Computed values

harmonic transition-state theory on rev-vdW-DF2 run on H-transfer step from adsorbed HCO to the W(110) surface, HCO* → CO* + H* (remark: this method missed its lab check on barriers) finished: log10 k_fwd (s⁻¹) at 200 °C = 5.1, log10 k_fwd (s⁻¹) at 300 °C = 6.6, log10 k_fwd (s⁻¹) at 400 °C = 7.7, log10 of the backward rate constant in site⁻¹ s⁻¹ at 300 °C and unit coverages = 5.0
HSE06 run on α-quartz GeO2 in P3_121, No. 152, B_Ge defect, charge 0, spin 1/2, about C1 symmetry, nucleus: Ge with 4 O at 1.73 to 1.78 Å, 1.78 Å from the atom with the most spin (remark: the sign means little, as η is near 1) finished: ⁷³Ge quadrupolar coupling constant = 7.17 MHz, quadrupolar asymmetry parameter η_Q = 0.97
rev-vdW-DF2 run on reaction Al(N(CH3)2)2* → Al(N(CH3)2)* + N(CH3)2* on Al-terminated Al3Ti(110) (remark: this method puts whole depositions too far uphill) finished: ΔE of reaction with adsorbates at infinite separation = 0.60 eV
HSE06 ΔSCF on r2SCAN+rVV10 geometries run on α-cristobalite SiO2(101) with 4.9 single silanols per nm², surface O atom (bonded to Si; accepting an H bond from N, accepting 2 H bonds from O; 0.1 Å below the adsorbate-free surface's top heavy atom) beside reacted Ta(NtBu)(NMe2)3 (turned into C10H29N4Ta (with H2 from the slab, on O)), coverage 0.61 per nm² (remark: its lab check passed, but had no case like this; other products may be lower) finished: E_B(O 1s) (adsorbate-free surface E_vac = 0, calibrated to one experimental line) = 535.24 eV, ΔBE(O 1s) vs. the substrate peak = -2.71 eV
r2SCAN run on heavily doped InGaZnO4 (R3m) in which 3.1×10²¹ tin atoms per cm³ replace 25% of the zinc atoms, ordered uncharged dopants in a crystal with separate gallium and zinc layers, r2SCAN-optimized lattice of the undoped material, spin-orbit effects ignored (remark: not checked against measurements; one dopant per cell can't show mixed charge states) finished: number of free carriers per dopant atom in the host bands = 0.00
r2SCAN ΔSCF on r2SCAN+rVV10 geometries run on amorphous HfO2 surface at a coverage of 6.7 F atoms per nm², C atom (bonded to 2 C and N) of intact adsorbed aniline, adsorption density 0.84 nm⁻² (remark: its lab check passed, but had no case like this; one small patch, and a learned potential made the glass; the surface is metastable, as it has a lower form) finished: E_B(C 1s) (adsorbate-free surface E_vac = 0, calibrated to one experimental line) = 292.07 eV
HSE06 run on NbRh in P4/mmm, No. 123, at the r2SCAN equilibrium geometry (remark: the lattice has imaginary phonons at 295 K in one or more functionals) finished: v_F (Fermi-surface average) = 8.00 ×10⁵ m/s
rev-vdW-DF2 run on reaction Rh(Me-amd)(CO)* → Rh(CO)* + Me-amd* on Al/Rh-terminated RhAl(110), Me-amd: N,N'-dimethylacetamidinate (remark: this method missed its lab check; the top lies below the separated reactants or products) finished: activation energy from the adsorbed reactant = 0.32 eV
r2SCAN run on non-crystalline InGaZnO4, Zn atom (bonded to 4 O; 3.82 Å from the defect) at an O vacancy (charge +2; the missing O was bonded to 1 In, 1 Ga and 2 Zn; nearest metals Zn at 1.9 Å, Ga at 2.4 Å, Zn at 2.5 Å, In at 2.6 Å and Ga at 3.4 Å) (remark: such values missed their lab check; a learned potential made the glass; includes a lasting rearrangement of the glass) finished: ⁶⁷Zn NMR quadrupolar coupling parameter C_Q = -14.2 MHz, η_Q = 0.72
PBE0-D3(BJ) on r2SCAN+rVV10 geometries run on amorphous SiBCN network in which 8% of the atoms are hydrogen (simulation cell Si28B24N54C8H10), one Ne atom, deepest energy well in a single cell, centered 2.47 Å from the closest atom of the undisturbed matrix, with a closest contact of 2.49 Å between Ne and H (remark: not checked against measurements; the glass is a bond-switching model) finished: dissolution energy (referenced to the free gas, negative if favorable) = -0.09 eV
DD-RSH-CAM run on beta-MoSi2 in P6_222, No. 180, Ag_i defect (remark: an unsure finite-size correction; a charge may not be stable; a lower state may be missing; less sure for a partly filled d or f shell; this method missed its lab check) finished: transition level ε(1+/1-) measured from the VBM = 0.30 eV, transition level ε(1+/1-) measured down from the CBM = 0.07 eV
ωB97M-V without VV10//ωB97X-D3(BJ) run on gaseous LaFCl2, name: dichlorofluorolanthanum (remark: not checked against measurements) finished: orientationally averaged static electronic polarizability = 10.3 Å³